DFT results

Compound, Symmetry, Method, Result
IrSbTe, "P2₁3, #198", HSE06+SOC, relaxation-time-normalized electrical conductivity of the undoped crystal at 600 K 6.6e-05 ×10¹⁸ per Ω m s; relaxation-time-normalized electrical conductivity of the undoped crystal at 900 K 0.0065 ×10¹⁸ per Ω m s
Zn₂SrP₂, "P3̄m1, #164", HSE06+SOC, relaxation-time-normalized electrical conductivity of the undoped crystal at 900 K 0.0014 ×10¹⁸ per Ω m s